DFT results

Q: What does PBE+D3 give for a 2D sheet of copper monotelluride (biaxial strain ε∥ = +1.5%)?
A: The calculated energy band gap is 0.00 eV.

Q: What does PBE+D3(BJ) give for InGaSeTe in P-6m2 (at 4 GPa)?
A: The mean atomic volume is 26.7 A^3/atom.